First-principles data

formula; symmetry; case; theory; result
orthorhombic Au2AgCu; Cmmm; -; PBEsol; formation energy -0.01 eV per atom
monoclinic Zr3S5Se; Cm; -; LDA; calculated smallest direct gap 0.723 eV
La2NiIr; Cm; -; PET-OMat-S (machine-learned potential); "highest zone-centre vibration of the computed cell 246.6 cm⁻¹; energy of mixing from LaIr and LaNi in the R-3m structure -31.05 meV/atom"
TiTeH2; R-3m; -; optB88-vdW; formation energy -0.42 eV per atom
Mg2ZnO3; C2/m; -; HSE06; calculated band gap 4.95 eV
NiCu2Sn2; P-6m2; -; MACE-MPA-0 (machine-learned potential); lowest optical phonon at the zone centre (negative if imaginary) 68.65 cm⁻¹
tetragonal MoAu3Zn2; P4/mmm; in the MoRh3Zn2 lattice; HSE06; calculated band gap 0.00 eV
SnGe6C; Cm; -; HSE06; calculated band gap 0.00 eV